Compound, Symmetry, Case, Functional, Result
MoCo2Al, Fm-3m, "uniaxial ε_[001] = +3%, ε⊥ = 0", EAM (force field), strain energy 5.176 meV per atom; stress along the uniaxial loading direction (positive for tension) 3.856 GPa
FePd, R-3m, -2% biaxial strain in the (0001) plane, MACE-MPA-0 (machine-learned potential), strain energy 13.06 meV per atom; avg. in-plane stress (+ = tension) -7.832 GPa
ordered W0.5Mo0.5Se2, C2/m, under uniaxial strain of -4.5% in the [010] direction, CHGNet 0.3.0+D3(BJ) (machine-learned potential), strain energy 14.07 meV per atom; stress along the uniaxial loading direction (positive for tension) -4.359 GPa
AlN, Fm-3m, "-4.5% biaxial strain in the (110) plane, other dimensions held", MEAM (force field), strain energy 92.16 meV per atom; avg. in-plane stress (+ = tension) -43.73 GPa
VSnSe4, -, "ultrathin sheet, both in-plane lattice constants changed by -1.6%", GGA-PBEsol, strain energy 3.135 meV per atom; average in-plane stress (tensile positive) -1.162 N/m
C49 titanium disilicide, Cmcm, "+1.5% (001) biaxial strain, out-of-plane dimension fixed", PET-OMat-S (machine-learned potential), strain energy 5.503 meV per atom; avg. in-plane stress (+ = tension) 3.958 GPa
ordered In0.6Al0.4As, R3m, +2% biaxial strain parallel to (0001), GFN1-xTB (tight binding), strain energy 5.255 meV per atom; avg. in-plane stress (+ = tension) 1.678 GPa
monoclinic wolframite scandium orthoniobate, -, -1% biaxial strain parallel to (001), rSCAN, strain energy 2.500 meV per atom; avg. in-plane stress (+ = tension) -3.101 GPa
ordered Ge0.9Si0.1, R3m, "uniaxial ε_[11-20] = +2%, ε⊥ = 0", GFN1-xTB (tight binding), strain energy 3.438 meV per atom; stress along the uniaxial loading direction (positive for tension) 2.215 GPa
MgZn2O3, Cmc21, under uniaxial strain of +1.6% in the [010] direction, PET-OMat-S (machine-learned potential), strain energy 1.255 meV per atom; stress along the uniaxial loading direction (positive for tension) 2.046 GPa
Hf3GeO8, P-43m, -1% biaxial strain parallel to (111), SevenNet-l3i5 (machine-learned potential), strain energy 2.010 meV per atom; avg. in-plane stress (+ = tension) -3.017 GPa
ordered W0.75Mo0.25, R-3m, +3.6% biaxial strain parallel to (11-20), EAM (force field), strain energy 60.29 meV per atom; avg. in-plane stress (+ = tension) 15.71 GPa
alpha-quartz germanium oxide, P3121, under uniaxial strain of +0.75% in the [11-20] direction, rigid-ion Morse (force field), strain energy 0.124 meV per atom; stress along the uniaxial loading direction (positive for tension) 0.298 GPa
monoclinic aluminium niobate, -, "-4.5% (001) biaxial strain, out-of-plane dimension fixed", r2SCAN+rVV10, strain energy 78.48 meV per atom; avg. in-plane stress (+ = tension) -26.28 GPa
Cr2VAs2I2, C2/m, under uniaxial strain of +1.6% in the [001] direction, MACE-MPA-0 (machine-learned potential), strain energy 0.591 meV per atom; stress along the uniaxial loading direction (positive for tension) 0.470 GPa
ZrMoS4, P-6m2, "-2.4% biaxial strain in the (0001) plane, other dimensions held", PBE+D3(BJ), strain energy 16.58 meV per atom; avg. in-plane stress (+ = tension) -6.004 GPa
MgSn2O3, -, "ultrathin sheet, ε = +4% along the shortest lattice translation, zero transverse strain", r²SCAN, strain energy 15.26 meV per atom; uniaxial stress as force per unit width (positive for tension) 3.389 N/m
Si2GeO6, C222, +1.5% biaxial strain parallel to (100), rigid-ion Morse (force field), strain energy 4.028 meV per atom; avg. in-plane stress (+ = tension) 2.895 GPa
spinel tin(IV) nitride, Fd-3m, "+1.8% shear, axes [110] and [001]", PET-OMat-S (machine-learned potential), strain energy 1.713 meV per atom; tangential stress 2.227 GPa
ordered SnPtS3.5Se0.5, Cm, under uniaxial strain of -2% in the [010] direction, PET-OMAD-S (machine-learned potential), strain energy 1.899 meV per atom; stress along the uniaxial loading direction (positive for tension) -1.393 GPa
Y3InN4, R-3m, under uniaxial strain of -0.8% in the [0001] direction, DFT-LDA, strain energy 0.849 meV per atom; stress along the uniaxial loading direction (positive for tension) -2.397 GPa
Na2HgO2, I4/mmm, "+2.4% (001) biaxial strain, out-of-plane dimension fixed", GGA-PBE, strain energy 3.861 meV per atom; avg. in-plane stress (+ = tension) 1.712 GPa
ordered Hf0.5Ti0.5SeTe, -, "ultrathin sheet, uniaxial ε = +0.5% along the shortest lattice translation", SevenNet-l3i5 (machine-learned potential), strain energy 0.127 meV per atom; uniaxial stress as force per unit width (positive for tension) 0.193 N/m
Cd6TeS3Se2, Cm, -0.5% biaxial strain parallel to (001), r²SCAN, strain energy 0.287 meV per atom; avg. in-plane stress (+ = tension) -0.328 GPa
AgBi2S3Br, P21/m, under uniaxial strain of +1.2% in the [100] direction, SevenNet-0 (machine-learned potential), strain energy 0.115 meV per atom; stress along the uniaxial loading direction (positive for tension) 0.117 GPa
Sn2CO2, -, "sheet, +3% biaxial strain in its plane", r²SCAN, strain energy 14.31 meV per atom; average in-plane stress (tensile positive) 3.152 N/m
ordered Hg0.6Zn0.2Cd0.2Se0.2Te0.8, Cm, +1.6% biaxial strain parallel to (010), AM05, strain energy 3.772 meV per atom; avg. in-plane stress (+ = tension) 1.155 GPa
15R-zinc(II) sulfide, -, "uniaxial ε_[1-100] = +1%, ε⊥ = 0", SevenNet-0 (machine-learned potential), strain energy 0.727 meV per atom; stress along the uniaxial loading direction (positive for tension) 1.142 GPa
RuCuAl2, Amm2, -2% biaxial strain parallel to (001), PET-OMat-S (machine-learned potential), strain energy 7.177 meV per atom; avg. in-plane stress (+ = tension) -4.256 GPa
GaS, -, "sheet, +0.8% uniaxial strain along a shortest lattice vector", GGA-PBEsol, strain energy 0.324 meV per atom
PtPd3SiGe3, Pm, +2% biaxial strain parallel to (001), PET-MAD-S 1.6 (machine-learned potential), strain energy 6.951 meV per atom; avg. in-plane stress (+ = tension) 3.377 GPa
In3AlGa2P6, P31m, "+2% (0001) biaxial strain, out-of-plane dimension fixed", GFN1-xTB (tight binding), strain energy 9.270 meV per atom; avg. in-plane stress (+ = tension) 2.967 GPa